Simulation summary

1. α-cristobalite SiO2(101) terminated by 4.9 non-geminal single silanol groups per nm², reaction O-SiH(NMe2)2* + O3 → O-SiH(NMe2)(NMeCH2-OOOH)* (oxidant's insertion; following O-H* + SiH(NMe2)3 → O-SiH(NMe2)2* + HNMe2; the grafted Si is bonded to one O of the surface), surface supercell of 1.63 nm²: HSE06-D3(BJ)//r²SCAN+rVV10 (remark: not checked against measurements; an electron probably moves on adsorption; the surface has already gained unpaired spins) adsorption energy prior to reaction, negative for binding -0.07 eV
2. otherwise Cl-covered Si(001)-2×1, reaction Ge2H6(g) → Ge2H5* + H* (dissociative adsorption) at the two atoms of one dimer (bare Si and bare Si), 2.36 nm² cell: r²SCAN+rVV10 (remark: not checked against measurements) adsorption energy prior to reaction (negative values indicate binding) -0.81 eV, reaction energy ΔEr with respect to the isolated reactants -2.76 eV